DFT results

Formula  Symmetry  Case  Functional  Result
Ca5CAs2  P212121  -  r²SCAN  net magnetization 0.0 μB/atom
TiSi2N4  P21/m  -  r²SCAN  E_f -1.3 eV atom⁻¹
ScGaHfO5  Cmc21  -  r²SCAN  E_f -3.2 eV atom⁻¹
InHf3N5  P63/mmc  -  r²SCAN  E_f -1.3 eV atom⁻¹
GeSbSe  P-3m1  -  r²SCAN+rVV10  density 5.43 g/cc; E_compound − E_competing phases 64 meV/atom; cohesive energy 3.28 eV atom⁻¹; Fermi-level density of states 0.02 per eV per atom
CoHfSnO6  P21212  -  r²SCAN+U+rVV10  E_f -2.2 eV atom⁻¹
SrCu4O3  P-1  -  r²SCAN  E_f -1.1 eV atom⁻¹
Li7V5S12  P-1  -  r²SCAN  E_f -1.3 eV atom⁻¹
SnNbSe4  C2/m  -  r²SCAN+rVV10  V/N 23 Å³ per atom
MgZnBeO3  P21  -  r²SCAN  computed minimum direct band gap 3.81 eV
PdGa2Se4  C2/m  -  r²SCAN+rVV10  V/N 23 Å³ per atom
Li2IrTeSe5  P21/m  -  r²SCAN  density 5.49 g/cc; E_compound − E_competing phases 18 meV/atom; cohesive energy 3.41 eV atom⁻¹
Cu2Co3O5  Pc  -  r²SCAN+U  highest magnetic moment on any atom 2.32 μB; magnetisation μ0M 0.00 T; energy of the lowest non-ferromagnetic order relative to the ferromagnetic state -106 meV per magnetic atom
Sc2MoO5  P21/c  -  HSE  V/N 11 Å³ per atom
Sc4B  P-3m1  -  r²SCAN  E_f -0.2 eV atom⁻¹
PtInGaSe5  P-1  no spin  r²SCAN+rVV10  E_f -0.5 eV atom⁻¹
Cr2ZnGe  P213  -  r²SCAN  highest magnetic moment on any atom 3.36 μB; magnetisation μ0M 0.00 T; abs(P(EF)) 7 %; energy of the lowest non-ferromagnetic order relative to the ferromagnetic state -294 meV per magnetic atom
NiCoSnS4  P4122  -  r²SCAN+rVV10  density 4.72 g/cc; E_compound − E_competing phases 28 meV/atom; cohesive energy 4.19 eV atom⁻¹
V3Mn4Ga  Im-3m  -  GGA-PBEsol  E_f -0.2 eV atom⁻¹
Ta2NbO8  P-1  -  HSE  computed VBM–CBM gap 3.7 eV
K4Mg2OsTaO6F6  I4/mmm  -  r²SCAN+rVV10  density 5.29 g/cc; cohesive energy 5.25 eV atom⁻¹
Zn3Sc2N4  P63/mmc  -  r²SCAN  V/N 11 Å³ per atom
Co2Ga3  P4/mmm  double counting: fixed, bands: pbesol, kelvin: 600  PBEsol+DMFT at 600 K with a fixed double counting, paramagnetic  DMFT gap in the paramagnetic phase 0.0 eV; DMFT mass enhancement 1/Z 1.70; Sommerfeld coefficient γ per formula unit from DMFT 18.9 mJ/(mol K²); largest long-time local moment (z component, paramagnetic DMFT) 0.54 μB; maximum DMFT instantaneous local moment √⟨m_z²⟩ 1.51 μB
Zn7Fe22O40  Cm  -  r²SCAN+U  net magnetization 0.0 μB/atom